Computed values

MS-PBEl predicts that gold substituting for platinum in PtFe3 [Pm-3n, No. 223] (1 in 8) has a DOS near E_F (about ±0.4 eV) of 0.548 states/eV per atom, a spin polarisation near the Fermi level of -43.86 %, a total magnetization of the cell of 71.05 Bohr magnetons and a maximum local spin moment of 2.849 Bohr magnetons.
r²SCAN+rVV10 gives Ag substituting for Cu (site 2 of 2) in Cu3Zn [I4/mmm] (1 in 24) a DOS near E_F (about ±0.4 eV) of 0.262 states/eV per atom.
GGA-PBEsol gives phosphorus substituting for germanium (site 14 of 14) in ordered Sn0.125Ge0.875 [Pm, No. 6] (7.14% P) a DOS near E_F (about ±0.4 eV) of 0.203 states/eV per atom.
r²SCAN+SOC gives GaCo3Hf3 [Cmcm, No. 63] a DOS near E_F (about ±0.4 eV) of 0.742 states/eV per atom.
N12 gives HfNiGe2 [P4/nmm] a DOS near E_F (about ±0.4 eV) of 0.601 states/eV per atom.
DFT-LDA predicts that Mg substituting for In in Ti2In [Cmcm] (1 in 12) has a DOS near E_F (about ±0.4 eV) of 1.191 states/eV per atom.
HSEsol predicts that a neutral interstitial nitrogen atom in GaZn2 [I4/mmm, No. 139] (27-atom cell) has a DOS near E_F (about ±0.4 eV) of 0.221 states/eV per atom.
HSE predicts that Pb substituting for Al in NiAs-type AlAs [P63/mmc] (1 in 18) has a DOS near E_F (about ±0.4 eV) of 0.158 states/eV per atom.
HSE predicts that CuAu5Mn [P4/mmm, No. 123] has a DOS near E_F (about ±0.4 eV) of 0.197 states/eV per atom, a spin polarisation near the Fermi level of -1.94 % and a maximum local spin moment of 4.577 Bohr magnetons.
rMS-RPBEl gives a neutral Pt-on-Nb antisite in HfNbPtS6 [P3m1] (36-atom cell) a DOS near E_F (about ±0.4 eV) of 0.222 states/eV per atom.
HSE gives Ag5Pt4 [I4/mmm, No. 139] a DOS near E_F (about ±0.4 eV) of 0.400 states/eV per atom.
r²SCAN+SOC predicts that a neutral P-on-As antisite (next to 5 Al and 1 Ga) in GaAl6P3As4 [P-1] (28-atom cell) has a DOS near E_F (about ±0.4 eV) of 0.325 states/eV per atom.
r²SCAN gives Zn2Au2MgBa [C2/m, No. 12] a DOS near E_F (about ±0.4 eV) of 0.429 states/eV per atom.
mBEEF predicts that ZnCuHfMg [F-43m, No. 216] has a DOS near E_F (about ±0.4 eV) of 0.352 states/eV per atom.
HSE predicts that tantalum substituting for strontium in PbHgSr [Cmc21, No. 36] (1 in 8) has a DOS near E_F (about ±0.4 eV) of 0.309 states/eV per atom.
HSE predicts that La3Cu8Zn [P3m1] has a DOS near E_F (about ±0.4 eV) of 0.464 states/eV per atom.